HSE06+D3(BJ) run on W₃TaSe₆Te₂ (P3m1, #156), Sb on the Te site (next to 3 Ta), 1/6 substitution finished: substitution energy = 0.43 eV
HSE run on VCu₃S₃Se (R3m, #160), Sb on the S site, 1/12 substitution (remark: doubtful: it includes the strain energy of another functional's geometry) finished: substitution energy = 2.63 eV
r²SCAN run on Ti2AlC MAX phase (P63/mmc), Pb substituting for Ti, 1 in 16 finished: substitution energy = 5.04 eV
PBEsol+D3 run on Ga₂SeTe₂ (Cc, #9), Cl on the Se site, 1/6 substitution (remark: doubtful: it includes the strain energy of another functional's geometry) finished: substitution energy = -0.08 eV
MACE-MPA-0 (machine-learned potential) run on MgCa₂Ba (C2/m, #12), La on the Ba site, 1/8 substitution finished: substitution energy = 0.05 eV
GGA-PBEsol run on RuPrSi (P4/nmm, #129), Zr on the Pr site, 1/8 substitution finished: substitution energy = 0.23 eV
r²SCAN run on Ag2CuAlSe4 (I-4), Co substituting for Cu, 1 in 4 finished: substitution energy = -0.42 eV
r2SCAN+SOC run on Ga₅InAg (P4/mmm, #123), Pd on the Ag site, 1/8 substitution (remark: doubtful: it includes the strain energy of another functional's geometry) finished: substitution energy = -1.29 eV
r²SCAN run on InIr₂W (P4/mmm, #123), Pb on the In site, 1/8 substitution finished: substitution energy = 1.72 eV
r2SCAN+SOC run on Nb3MoN4 (P-6m2), C substituting for N (next to 6 Nb), 1 in 16 finished: substitution energy = 1.09 eV
MACE-MPA-0 (machine-learned potential) run on InPd₁₂Y₃ (P4/mmm, #123), Sc on the Y site (site 2 of 2), 1/6 substitution finished: substitution energy = 0.08 eV
GGA-PBEsol run on Zn3Al2Sn3N8 (P-4), Ga substituting for Al (site 2 of 2), 1 in 4 finished: substitution energy = 1.76 eV
TPSS run on BaRh3Ge2 (P6/mmm), Y substituting for Ba, 1 in 6 (remark: doubtful: it includes the strain energy of another functional's geometry) finished: substitution energy = -0.67 eV
mBEEF run on TaSi₂ (P3₂12, #153), Au on the Si site, 1/18 substitution (remark: doubtful: it includes the strain energy of another functional's geometry) finished: substitution energy = 1.16 eV
r²SCAN run on beta-MoZnO₄, Se on the Mo site, 1/4 substitution finished: substitution energy = 6.73 eV
HSE run on Nb₄Ta₂C₃N₃ (P3̄m1, #164), S on the N site (next to 6 Ta), 1/12 substitution finished: substitution energy = 2.13 eV
r2SCAN+D3(BJ)-ATM run on Ta₄SrLi₃O₁₂ (Im3̄, #204), Zn on the Li site, 1/6 substitution finished: substitution energy = 3.46 eV
rSCAN run on Ga3Al3P2As4 (Pmm2), Sn substituting for Ga (next to 3 As and 1 P), 1 in 6 (remark: doubtful: it includes the strain energy of another functional's geometry) finished: substitution energy = 1.85 eV
GGA-PBEsol run on Co₄IrTi (F4̄3m, #216), Rh on the Co site, 1/16 substitution finished: substitution energy = 0.50 eV
LDA run on Al₆GaAs₇ (R3, #146), Si on the As site (site 1 of 3), 1/28 substitution (remark: doubtful: it includes the strain energy of another functional's geometry) finished: substitution energy = 1.94 eV
TPSS run on SrPdAg4 (F-43m), Y substituting for Sr, 1 in 4 (remark: doubtful: it includes the strain energy of another functional's geometry) finished: substitution energy = -0.77 eV
r²SCAN run on Ga₅In₂Sb₇ (P1, #1), S on the Sb site (site 5 of 7), 1/14 substitution (remark: doubtful) finished: substitution energy = 0.13 eV
HSE run on CaGeO3 perovskite (Pnma), P substituting for O (4-fold site), 1 in 24 finished: substitution energy = 7.84 eV
GGA-PBEsol run on In₃Y₂LaTe₆ (C2/m, #12), Cl on the Te site (site 2 of 2), 1/18 substitution finished: substitution energy = -0.57 eV